DFT results

Calculations on the reaction PFO* → PO* + F* on Ru(0001) with optB88-vdW//rev-vdW-DF2 (remark: the same calculation in rev-vdW-DF2 missed its lab check) yield a transition-state energy relative to the adsorbed reactant of 0.82 eV. With rev-vdW-DF2, we obtain for the reaction Mo((CH3)3CN)2(N(CH3)2)2* → Mo((CH3)3CN)2(CH3NCH2)(N(CH3)2)* + H* on Mo(110) (remark: this method missed its lab check) a transition-state energy relative to the adsorbed reactant of 0.42 eV and an ETS − E(gas-phase reactant) of -4.26 eV. With RPBE//rev-vdW-DF2, we obtain for the reaction RhO(EtCp)* → RhO* + (EtCp)* on Rh(111) (remark: DFT didn't follow the whole path) a transition-state energy relative to the adsorbed reactant of 1.63 eV.